| formula | space group | case | method | result |
|---|---|---|---|---|
| orthorhombic AgSc2Zr | Imm2 | - | r²SCAN | colour parameter L* 79; color coordinate a* 0.00; CIELAB b* (+ yellow, − blue) 0.00; CIELAB chroma C* 0.00 |
| trigonal LaO6SbTi | P-31c | - | r²SCAN | incompressibility 145 GPa |
| monoclinic AlNi4Si | C2/m | - | r²SCAN | formation energy from the elements -0.44 eV/atom |
| Rb2KAlF6 | Fm-3m | - | r²SCAN | splitting of the top two valence bands 0.00 eV |
| MgCr4S8 | F-43m | - | r²SCAN | intensity reflection coefficient at 450 nm 32 %; intensity reflection coefficient at 550 nm 28 %; intensity reflection coefficient at 633 nm 24 %; intensity reflection coefficient at 650 nm 24 % |
| tetragonal LaRu2Ta2 | I4/mmm | - | r²SCAN | average Bader charge of La 1.44 e; average Bader charge of Ta 0.93 e; average Bader charge of Ru -1.66 e |
| hexagonal C2InNb4Zn | P-6m2 | - | r²SCAN | colour parameter L* 74; color coordinate a* 1; CIELAB b* (+ yellow, − blue) -4; CIELAB chroma C* 4 |
| tetragonal AlCo2Si | P4/mmm | - | r²SCAN | saturation magnetic polarisation Js 0.33 T; P(EF) 54 % |
| hexagonal Cr3O8Zn2 | P63mc | - | r²SCAN+U | mh (∥ ab) 4.8 mₑ; hole effective mass along [001] 6.1 mₑ |
| monoclinic AsCo2Ge | P21/c | - | r²SCAN | imaginary dielectric function ε2 (interband only) at 0.5 eV 12; imaginary dielectric function ε2 (interband only) at 0.75 eV 14; imaginary dielectric function ε2 (interband only) at 1 eV 21; imaginary dielectric function ε2 (interband only) at 1.25 eV 26; imaginary dielectric function ε2 (interband only) at 1.5 eV 31; imaginary dielectric function ε2 (interband only) at 2 eV 19 |
| Sr2Au3Zn5 | P-4m2 | - | r²SCAN | N(EF) 0.40 per eV per atom |
| monoclinic CsO4PmSi | P21/m | - | r²SCAN | DOS effective mass md* of the conduction band 0.53 mₑ; electron effective density of states (Nc) at 300 K 9.7e+18 per cm³; energy offset of the second conduction band from the first 0.47 eV; hole effective mass mp* 8.8 mₑ; valence band DOS mass 9.2 mₑ; effective DOS Nv (T = 300 K) 7e+20 per cm³ |
| CrO(OH) | R3m | - | r²SCAN+U+rVV10 | average Bader charge of Cr 1.87 e; average Bader charge of O -1.27 e; average Bader charge of H 0.66 e |
| Ba4AgBi | C2/c | - | r²SCAN | average Bader charge of Ba 0.90 e; average Bader charge of Ag -1.59 e; average Bader charge of Bi -2.00 e |
| orthorhombic Mo2ScW | Imm2 | - | r²SCAN | principal EFG component Vzz at the Sc site 1.73 ×10²¹ V/m²; EFG asymmetry parameter η at the Sc site 0.16; magnitude of the Sc quadrupole coupling constant 9.20 MHz; highest-frequency Sc NQR line 1.97 MHz; principal EFG component Vzz at the W site 13.5 ×10²¹ V/m²; EFG asymmetry parameter η at the W site 0.20 |
| monoclinic AuCd2Na3O6 | C2/m | - | r²SCAN | hole eff. mass (12° from bc-plane normal) 1.7 mₑ; effective mass of holes at 12° to the c-axis 2.6 mₑ; m*h,b 2.9 mₑ |
| orthorhombic CoNi2Zn | Cmmm | - | r²SCAN | Drude plasma frequency 5.88 eV; root-mean-square Fermi velocity 4.76 ×10⁵ m/s; product of electrical resistivity ρ and carrier mean free path λ 8.19 ×10⁻¹⁶ Ω m²; minimum unscreened plasma frequency 5.14 eV; largest intraband plasma frequency 6.40 eV; ρ0λ along the best axis 6.57 ×10⁻¹⁶ Ω m² |
| orthorhombic Cm2WN4 | Fddd | - | r²SCAN | average QTAIM charge on Cm 1.94 e; average Bader charge of W 2.38 e; average Bader charge of N -1.56 e |
| Y3AsTe3 | P63/m | - | r²SCAN+rVV10 shifted to the HSE06 gap | long-wavelength limit of the optical refractive index n∞ 2.97; high-frequency relative permittivity 8.81; refractive index at 589 nm 3.11; birefringence Δn at long wavelengths 0.454; birefringence at 589 nm 0.632; direct-transition absorption onset at α = 1 × 10⁴ cm⁻¹ 0.93 eV |
| hexagonal RhSc3Te2Zr3 | P-62m | - | r²SCAN | net spin moment 0.11 μB per atom |
| trigonal CrO8RbS2 | P-3 | - | HSE | largest unsigned sphere-projected magnetic moment among chromium sites 2.47 Bohr magnetons |
| tetragonal Sc2SnTe | I41/amd | Sn-119 Mossbauer data | r²SCAN+rVV10 | δ(Sn) relative to CaSnO3 or SnO2 1.91 mm/s; ΔEQ(Sn) 0.16 mm/s; principal EFG component Vzz at the Sn site -1.88 ×10²¹ V/m²; EFG asymmetry parameter η at the Sn site 0.00 |
| cubic AlCuIrNi | F-43m | - | r²SCAN | volume per atom 12.3 Å³/atom |
| rhombohedral Ba4BrClN2 | R-3m | - | r²SCAN+rVV10 | mean atoms-in-molecules (AIM) basin volume for Ba 27.5 Å^3; mean atoms-in-molecules (AIM) basin volume for N 21.5 Å^3; mean atoms-in-molecules (AIM) basin volume for Br 38.0 Å^3; mean atoms-in-molecules (AIM) basin volume for Cl 33.2 Å^3 |